Computed values

With rev-vdW-DF2, we obtain for an ordered monolayer of the phosphonic acid C12H27O3P (R-PO(OH)2 → RPO3H* + H*, R = dodecyl, H* on a surface anion) on bare (0001)-oriented α-Al$_{2}$O$_{3}$ substrate (packing density 5.11 molecules/nm², 1 per supercell) (remark: this kind of calculation missed its lab check; such changes were mostly too negative; protons moved, so the layer isn't quite the equation's product; includes a rearrangement of the surface) a change in work function on coating (the step in the vacuum level, with no band bending) of -0.20 eV.

With PBEsol ΔSCF on r²SCAN+rVV10 geometries, we obtain for a C atom (bonded to H, 2 C and Ti; one of 5 alike) of gaseous (cyclopentadienyl)trimethoxotitanium (TiCp(OMe)3) (isolated, in vacuum) a core-level C 1s binding energy (from the vacuum level, calibrated to one measured line) of 290.30 eV and a core-level C 1s binding-energy shift (relative to C bonded to 4 H in gaseous CH4) of -0.54 eV.

With DFT-r2SCAN, we obtain for Hf on Al's site in wurtzite AlN (P63mc) (charge +1, atom: Al with 4 N at 1.88 to 1.96 Å, 4.9 Å from the defect) a Bader charge of Al (ground state) of 2.40 e and a change in the Bader charge of Al (from the perfect crystal) of 0.00 e.

Calculations on (111)-oriented polar orthorhombic Hf$_{0.5}$Zr$_{0.5}$O$_{2}$ (space group Pca2_1) between short-circuited (0001)-oriented ruthenium electrodes (6 cation planes thick, ordered alloy, hcp Ru strained to fit the film, abrupt single-domain model, polarization counted from cubic fluorite, with 1/2 F added for each outermost cation at its top interface, polarized toward the top interface, at the interface that the polarization points away from) with r²SCAN+rVV10 (remark: not checked against measurements) yield an areal density of contacts from the film's O to the electrode's Ru of 11.0 per nm², a shortest length of contacts from the film's O to the electrode's Ru of 1.98 Å, a mean length of contacts from the film's O to the electrode's Ru of 2.18 Å, an areal density of contacts from the film's Zr to the electrode's Ru of 17.7 per nm², a shortest length of contacts from the film's Zr to the electrode's Ru of 2.97 Å and a mean length of contacts from the film's Zr to the electrode's Ru of 3.45 Å.